First-principles data

Pd7In [I4/mmm]
functional: vdW-DF-C09
density of states within about 0.2 eV of the Fermi level: 1.275 states/eV per atom

AlCoNiCu [Pmmm]
functional: r2SCAN
density of states within about 0.2 eV of the Fermi level: 0.655 states/eV per atom
mean Fermi velocity: 2.674 10⁵ m/s
spin polarisation near the Fermi level: -56.76 %
shear modulus (Hill average): 72.06 GPa
Young's modulus (Hill average): 189.1 GPa
largest spin moment on one atom: 1.200 μB

FePd2Ni5 [I4/mmm], at 6 GPa
functional: SOGGA
density of states within about 0.2 eV of the Fermi level: 0.908 states/eV per atom
spin polarisation near the Fermi level: -55.46 %
largest spin moment on one atom: 2.798 μB
magnetocrystalline anisotropy (positive for an easy axis): -0.041 meV/atom
magnetocrystalline anisotropy per volume (positive for an easy axis): -0.587 MJ/m³
orbital moment of the most magnetic element: 0.048 μB

perovskite LaNiO3 [R-3c], uniaxial [1-100] strain of +2.4%
functional: PBEsol
remark: doubtful: the average over energy may be far from the value at the Fermi level itself, and can even change the other way
density of states within about 0.2 eV of the Fermi level: 0.353 states/eV per atom